Calculated properties

* CdZnSe2 in R3m: r2SCAN and r2SCAN+rVV10 (remark: signs depend on the cell's orientation) ionic Pockels coefficient r33 -0.37 pm/V, ionic Pockels coefficient r22 0.49 pm/V, ionic Pockels coefficient r51 0.41 pm/V, ionic Pockels coefficient r13 0.11 pm/V
* Pb5Zr3Ti2O15 (lead zirconium titanium oxide) in Cm: r2SCAN (remark: signs depend on the cell's orientation) ionic Pockels coefficient r33 11.9 pm/V, ionic Pockels coefficient r62 -10.2 pm/V, ionic Pockels coefficient r51 10.2 pm/V, ionic Pockels coefficient r42 10.6 pm/V, ionic Pockels coefficient r21 -6.79 pm/V, ionic Pockels coefficient r13 5.73 pm/V
* ZnHfN2 (zinc hafnium nitride) in P3m1: r2SCAN (remark: signs depend on the cell's orientation) ionic Pockels coefficient r22 1.56 pm/V, ionic Pockels coefficient r51 2.07 pm/V, ionic Pockels coefficient r33 1.26 pm/V, ionic Pockels coefficient r13 -0.15 pm/V
* Na3PS4 in I-43m: r2SCAN (remark: signs depend on the cell's orientation) ionic Pockels coefficient r41 -0.09 pm/V
* Ge1 I2 in P63mc: r2SCAN and r2SCAN+rVV10 (remark: signs depend on the cell's orientation) ionic Pockels coefficient r51 1.04 pm/V, ionic Pockels coefficient r33 0.18 pm/V, ionic Pockels coefficient r13 0.03 pm/V
* ordered Mg0.5Zn0.5Se in R3m: r2SCAN and r2SCAN+rVV10 (remark: signs depend on the cell's orientation) ionic Pockels coefficient r22 -0.04 pm/V, ionic Pockels coefficient r33 0.12 pm/V, ionic Pockels coefficient r13 0.09 pm/V, ionic Pockels coefficient r51 -0.15 pm/V
* Al1 Ba2 Sb1 Se5 in Cmc21: r2SCAN and r2SCAN+rVV10 (remark: signs depend on the cell's orientation) ionic Pockels coefficient r51 -62.4 pm/V, ionic Pockels coefficient r23 -2.79 pm/V, ionic Pockels coefficient r33 -1.40 pm/V, ionic Pockels coefficient r13 -0.97 pm/V, ionic Pockels coefficient r42 0.64 pm/V
* sillenite-type Bi12SiO20: r2SCAN (remark: signs depend on the cell's orientation) ionic Pockels coefficient r41 2.76 pm/V
* Ag2 Ba1 F2 Sr1 Te2 in P4mm: r2SCAN (remark: signs depend on the cell's orientation) ionic Pockels coefficient r13 1.10 pm/V, ionic Pockels coefficient r33 -0.36 pm/V, ionic Pockels coefficient r51 -0.24 pm/V
* Sr2Al2O5 (strontium aluminum oxide) in Ima2: r2SCAN (remark: signs depend on the cell's orientation) ionic Pockels coefficient r33 -0.82 pm/V, ionic Pockels coefficient r51 -0.71 pm/V, ionic Pockels coefficient r13 0.27 pm/V, ionic Pockels coefficient r42 0.09 pm/V, ionic Pockels coefficient r23 -0.22 pm/V